{"formula": "Mg2HfFeRh4", "sg": "P4/mmm", "xc": "PBEsol", "DOS near E_F (about ±0.4 eV) [states/eV per atom]": 0.368, "DOS spin polarization near E_F [%]": -5.76, "largest single-site spin moment (m_max) [Bohr magnetons]": 3.154}
{"formula": "La2Rh2Au", "sg": "P2/m", "xc": "HSE06", "DOS near E_F (about ±0.4 eV) [states/eV per atom]": 0.443}
{"formula": "ordered YHfZn1.875Cd0.125", "sg": "I4mm", "xc": "HSE06", "DOS near E_F (about ±0.4 eV) [states/eV per atom]": 0.474}
{"formula": "Si4CSnGe2", "sg": "Cm", "xc": "vdW-DF3-opt1", "DOS near E_F (about ±0.4 eV) [states/eV per atom]": 0.162}
{"formula": "CoPtNi2Al4", "sg": "I4/mmm", "case": "V_Al^0 center, supercell of 32 atoms", "xc": "r²SCAN", "DOS near E_F (about ±0.4 eV) [states/eV per atom]": 0.331, "DOS spin polarization near E_F [%]": 0.89, "total magnetic moment per cell [Bohr magnetons]": 6.143, "largest single-site spin moment (m_max) [Bohr magnetons]": 1.339}
{"formula": "La2AuGa7", "sg": "P-4m2", "case": "C_i^0 center, supercell of 30 atoms", "xc": "r²SCAN", "DOS near E_F (about ±0.4 eV) [states/eV per atom]": 0.281}
{"formula": "Pd5Ag2Te", "sg": "I4mm", "case": "Ag_Pd^0 center (12-fold site), supercell of 32 atoms", "xc": "r²SCAN+D3(BJ)", "DOS near E_F (about ±0.4 eV) [states/eV per atom]": 0.409}
{"formula": "CuZnAs", "sg": "P63mc", "case": "(11-20) surface plane, film thickness 6.2 Å", "xc": "r²SCAN+SOC", "DOS near E_F (about ±0.4 eV) [states/eV per atom]": 0.157}
{"formula": "W2Ru3Co3", "sg": "P-6m2", "case": "V_W^0 center (site 1 of 2), supercell of 24 atoms", "xc": "PBEsol", "DOS near E_F (about ±0.4 eV) [states/eV per atom]": 1.206, "DOS spin polarization near E_F [%]": -3.97, "total magnetic moment per cell [Bohr magnetons]": 3.034, "largest single-site spin moment (m_max) [Bohr magnetons]": 0.502}
{"formula": "SrTiPt2Al", "sg": "I-4m2", "case": "Hg substituting for Al, 1 in 5", "xc": "OFR2", "DOS near E_F (about ±0.4 eV) [states/eV per atom]": 0.887}
{"formula": "TaW3Se6Te2", "sg": "P-6m2", "case": "V_Te^0 center, supercell of 36 atoms", "xc": "r²SCAN+SOC", "DOS near E_F (about ±0.4 eV) [states/eV per atom]": 0.213}
{"formula": "ScNi4As2", "sg": "P42/mnm", "case": "Y_Sc center, site fraction 1/4", "xc": "r²SCAN", "DOS near E_F (about ±0.4 eV) [states/eV per atom]": 0.712}
{"formula": "HfZrCr4", "sg": "F-43m", "xc": "PBEsol+SOC", "DOS near E_F (about ±0.4 eV) [states/eV per atom]": 0.823}
{"formula": "V4Pt5Pd", "sg": "P4/mmm", "xc": "LDA", "DOS near E_F (about ±0.4 eV) [states/eV per atom]": 0.778}
{"formula": "LaY2Ir7Cu2", "sg": "C2/m", "case": "Sc substituting for Y, 1 in 6", "xc": "r²SCAN", "DOS near E_F (about ±0.4 eV) [states/eV per atom]": 0.679}
{"formula": "Mg3Sc4Se8", "sg": "C2/m", "xc": "PBEsol", "DOS near E_F (about ±0.4 eV) [states/eV per atom]": 0.316}
{"formula": "Rb3As2", "sg": "C2/c", "case": "K substituting for Rb (10-fold site), 1 in 18", "xc": "r²SCAN+SOC", "DOS near E_F (about ±0.4 eV) [states/eV per atom]": 0.831}
{"formula": "TiIrCuAl6", "sg": "P4mm", "case": "neutral Al vacancy (next to 6 Al, 2 Cu and 2 Ir), 36-atom cell", "xc": "BLYP", "DOS near E_F (about ±0.4 eV) [states/eV per atom]": 0.455}
{"formula": "Ti2RhSi2", "sg": "P4/mbm", "case": "As substituting for Si, 1 in 12", "xc": "MS-PBEl", "DOS near E_F (about ±0.4 eV) [states/eV per atom]": 0.500}
{"formula": "Pd9CuSn2", "sg": "P4/mmm", "case": "Ag substituting for Pd (site 1 of 4), 1 in 18", "xc": "r²SCAN", "DOS near E_F (about ±0.4 eV) [states/eV per atom]": 0.683}
{"formula": "AuSnBi", "sg": "F-43m", "case": "Bi_Sn^0 center, supercell of 24 atoms", "xc": "r²SCAN", "DOS near E_F (about ±0.4 eV) [states/eV per atom]": 0.353}
{"formula": "Ti3ZnAl2", "sg": "P4/mmm", "case": "Si substituting for Al, 1 in 18", "xc": "LDA", "DOS near E_F (about ±0.4 eV) [states/eV per atom]": 0.913}
{"formula": "HfV3Al2C2", "sg": "P3m1", "xc": "SOGGA11", "DOS near E_F (about ±0.4 eV) [states/eV per atom]": 0.596}
{"formula": "Ta4CoP", "sg": "I422", "case": "neutral P vacancy, 24-atom cell", "xc": "r²SCAN", "DOS near E_F (about ±0.4 eV) [states/eV per atom]": 0.815}
{"formula": "InGa5N5Sb", "sg": "P3m1", "case": "C_N center (site 3 of 5), site fraction 1/15", "xc": "LDA", "DOS near E_F (about ±0.4 eV) [states/eV per atom]": 0.175}
{"formula": "Mn2CoB2", "sg": "Cmmm", "case": "Ni_Mn center, 25% Ni-doped", "xc": "PBEsol", "DOS near E_F (about ±0.4 eV) [states/eV per atom]": 0.717, "DOS spin polarization near E_F [%]": -15.98, "total magnetic moment per cell [Bohr magnetons]": 8.075, "largest single-site spin moment (m_max) [Bohr magnetons]": 1.868}
{"formula": "La4Ni3O8 (La438)", "sg": "I4/mmm", "case": "In_Ni center (site 2 of 2), site fraction 1/6", "xc": "HSE06", "DOS near E_F (about ±0.4 eV) [states/eV per atom]": 0.035, "DOS spin polarization near E_F [%]": -17.31, "total magnetic moment per cell [Bohr magnetons]": 4.566, "largest single-site spin moment (m_max) [Bohr magnetons]": 1.507}
{"formula": "ordered Ba0.5Sr0.5MgSi", "sg": "P4mm", "case": "V_Si^0 center (site 2 of 2), supercell of 24 atoms", "xc": "AM05", "DOS near E_F (about ±0.4 eV) [states/eV per atom]": 0.417}
{"formula": "YbRhIn5", "sg": "P4/mmm", "case": "La_Yb center, site fraction 1/4", "xc": "HSE12s", "remark": "doubtful", "DOS near E_F (about ±0.4 eV) [states/eV per atom]": 0.284}
{"formula": "CaYNi2As2", "sg": "P-3m1", "case": "V_Ca^0 center, supercell of 24 atoms", "xc": "LDA", "DOS near E_F (about ±0.4 eV) [states/eV per atom]": 0.715}
{"formula": "TiPtTe4", "sg": "P-3m1", "case": "Al_Pt center, site fraction 1/4", "xc": "HSE06+D3(BJ)", "DOS near E_F (about ±0.4 eV) [states/eV per atom]": 0.254}
{"formula": "Pt2CuAl", "sg": "Pmmm", "case": "Li_Cu center, site fraction 1/8", "xc": "HISS", "DOS near E_F (about ±0.4 eV) [states/eV per atom]": 0.184}